α-cristobalite SiO2(101) with 4.9 single silanols per nm², etch step (*O)2Si(OH)2 + HCOOH(g) → (*O)Si(OCHO)(OH)2 + *OH (HCOOH breaking the Si-O back bond; once the site has reacted with 1 H2O), 1.63 nm² cell | RPBE//r2SCAN+rVV10 (remark: not checked against measurements) | reactant adsorption energy (negative if bound): -0.33 eV | energy change on forming the product from the separated reactants: 0.68 eV | ΔE_rxn (separated reactants → product, best site found): 0.23 eV
bare Si(001)-(2×1) surface, biaxial strain −3.0%, reaction Si2H6(g) → SiH3* + SiH3* (dissociative adsorption; the two halves go to facing atoms of two dimer rows) at whichever two nearby dimer atoms give the lowest path (bare Si and bare Si), surface cell area 2.22 nm² | HSE06-D3(BJ)//r2SCAN+rVV10 (remark: not checked against measurements) | adsorption energy before reaction (negative if bound): -0.83 eV | reaction energy ΔE, separated reactants → product, at the most favorable site found: -2.71 eV